Calculated properties

| Compound | Symmetry | Case | Theory | Peak thermoelectric power factor per relaxation time at 300 K [×10¹⁰ W/(m K² s)] | Peak thermoelectric power factor per relaxation time at 600 K [×10¹⁰ W/(m K² s)] | Peak thermoelectric power factor per relaxation time at 900 K [×10¹⁰ W/(m K² s)] |
|---|---|---|---|---|---|---|
| rhombohedral BiO6Y3 | R-3 | hole carriers | r²SCAN+SOC | 14 | 16 | 14 |